Q: What does r2SCAN+U give for Cu3Ba2O4Cl2 (I4/mmm)?
A: The nearest-neighbour Cu–O distance is 1.93 angstrom, the nearest-neighbour Ba–O distance is 2.76 angstrom and the nearest-neighbour Ba–Cl distance is 3.17 angstrom.